Computed values

With transition-state theory on optB88-vdW//r2SCAN+rVV10, we obtain for the reaction O-H* + Hf(NEtMe)4 → O-Hf(NEtMe)3* + HNEtMe (Hf(NEtMe)4 = tetrakis(ethylmethylamido)hafnium) at a full inhibitor layer of butanethiol (bound by BuSH + OH* → C4H9S* + H2O; 3.3 per nm²), less one molecule per cell, on a-HfO$_{2}$ (6.7 OH/nm²) (lateral cell area 1.19 nm², under 10 Pa of gas) (remark: not checked against measurements; one patch of a glass that a learned potential made; with estimated vibrations) a base-10 logarithm of the per-site net rate in s⁻¹ at 150 °C, assuming no competing reactions of 4.1, a base-10 logarithm of the per-site net rate in s⁻¹ at 250 °C, assuming no competing reactions of 4.1 and a base-10 logarithm of the per-site net rate in s⁻¹ at 350 °C, assuming no competing reactions of 3.9.